DFT results

Crystal & Space group & Case & Method & Remark & Result \\
\hline
β-Si$_3$N$_4$ & P6$_3$/m & C$_{\mathrm{N}}$-V$_{\mathrm{N}}$ pair, N sites with 3 Si ligands, mean bond length 1.73 Å, and 3 Si ligands, mean bond length 1.74 Å, net spin moment 1 μB when the charge is +1 and 0 μB when it is 0, metastable geometry at charge +1 & HISS & one charge is never the lowest (negative U); one vibration describes it poorly; such barriers missed their lab check, and real ones can be far lower & height of the crossing point above the initial-state minimum in the configuration coordinate diagram, hole capture at q = 0 0.09 eV; Marcus barrier for hole capture in charge state 0 0.02 eV \\
Al$_2$O$_3$ film on (0001)-oriented 4H-SiC & - & O atom (bonded to 3 Al at 1.80 to 1.87 Å; 2.6 Å from the defect's centre; 2.8 Å into the amorphous Al2O3 from the interface at the Si face (0001) of 4H-SiC) at interstitial H (charge -1; 2.8 Å into the amorphous Al2O3 from the interface at the Si face (0001) of 4H-SiC) in a stack & r2SCAN ΔSCF on HSE06 geometries & atoms' shifts narrowly missed their lab check; one small model of the interface; includes a wider rearrangement of the stack; atoms move off their sites & O 1s core-level shift relative to the same atom in the defect-free structure -1.36 eV \\
interstitial Sb in amorphous Ti$_{42}$Si$_8$N$_{50}$ & - & seeded in the largest open-volume sites and relaxed, site-averaged & RPBE on r2SCAN geometries & the same calculation in r2SCAN missed its lab check; a learned potential made the glass; the glass settled further at some sites; single hops understate the barrier to diffusion & E$_m$ of the easiest single hop 2.30 eV; E$_{sol}$ at the saddle point of the easiest hop, referenced to bulk Sb 3.03 eV \\
rutile SnO2 & P42/mnm & Ga on Sn's site next to Ga on Sn's site, charge -1, spin 1/2, about Cs symmetry, nucleus: Ga with 6 O at 1.92 to 2.17 Å, part of the defect, 2.17 Å from the atom with the most spin & DFT-HSE06 & - & C$_Q$(⁶⁹Ga) -10.7 MHz; electric field gradient asymmetry parameter 0.08; net unpaired spin inside the atomic Voronoi polyhedron -0.006 electrons; s-projected spin magnetization within the atom's PAW sphere -0.002 electrons; l = 1 component of the spin population in the atom's PAW sphere -0.004 electrons; d-projected spin magnetization within the atom's PAW sphere -0.001 electrons \\
SiH3N(CH3)2 adsorbed on Ni-terminated δ-Ni2Si(100) (axes b < a < c) precovered with 3.8 N(CH3)2 per nm² & - & 1.05 nm² cell & rev-vdW-DF2 & the surface itself rearranges; the layer rearranges into a higher form than its reference, and a lower one may exist & smallest bond length between Si of the adsorbate and Ni of the surface 2.27 Å; smallest bond length between H of the adsorbate and Ni of the surface 1.52 Å; carbon–nitrogen bond length in the adsorbate 1.45 Å; nitrogen–silicon bond length in the adsorbate 1.75 Å; length of the longest Si-H bond within the adsorbed species 1.77 Å \\
N$_2$H$_4$* dissociation to 2 NH$_2$* on Ru(10-15) pre-covered with 8.9 O atoms/nm² & - & 1.35 nm² surface supercell & harmonic transition-state theory on r2SCAN+rVV10//rev-vdW-DF2 & the same calculation in rev-vdW-DF2 missed its lab check on clean surfaces' barriers; the layer rearranges into a higher form than its reference, and a lower one may exist; the search may have missed a lower arrangement of the layer & lg(k$_{fwd}$/s⁻¹) at 200 °C 0.9; lg(k$_{fwd}$/s⁻¹) at 300 °C 3.2; lg(k$_{fwd}$/s⁻¹) at 400 °C 4.8; 300 °C reverse rate constant per site at unit coverages, log10(k/s⁻¹) -4.8 \\
HfO2 & Pca21 & Al on Hf's site next to F on O's site, charge -1, spin 1/2, on the O site with 3 Hf at a mean 2.10 Å, about C1 symmetry, nucleus: Hf with 7 O at 2.06 to 2.27 Å, 3.46 Å from the atom with the most spin & DFT-HSE06 & hardly checked against measurements for such a metal; this charge is never the stable one; the electron may be partly the host's own; the orbital term is left out, and may be large; the isotropic part lacks core polarization & isotropic component of the ¹⁷⁷Hf hyperfine tensor -9.34 MHz; dipolar ¹⁷⁷Hf hyperfine coupling constant T (A∥ = a$_{iso}$ + 2T) 1.77 MHz \\
A-La$_2$O$_3$ & - & Si$_{\mathrm{La}}$-V$_{\mathrm{La}}$ pair, charge -1, spin 1/2, about C1 symmetry, nucleus: O with 1 O at 2.40 Å and 4 La at 2.40 to 2.51 Å, 2.4 Å from the atom with the most spin & DFT-HSE06 & this charge is never the stable one & isotropic part of the ¹⁷O hyperfine tensor -43.7 MHz; ¹⁷O anisotropic HFCC A$_{aniso}$ (A∥ = A$_{iso}$ + 2A_aniso) -39.9 MHz; ¹⁷O NQCC -4.08 MHz; electric field gradient asymmetry parameter 0.08; net unpaired spin inside the atomic Voronoi polyhedron 0.243 electrons; s-projected spin magnetization within the atom's PAW sphere 0.007 electrons \\